DFT results

* WNi5Cu3 (space group Pmmn): r²SCAN ΔH_f -0.01 eV atom⁻¹
* Lu2TaAlC2 (space group P6_3/mmc): r²SCAN ΔH_f -0.61 eV atom⁻¹
* LiSrGaN2 (space group P21/c): r²SCAN ΔH_f -0.74 eV atom⁻¹
* CsPt4Sn4 (space group P4/mmm), NSP calculation: r²SCAN ΔH_f -0.29 eV atom⁻¹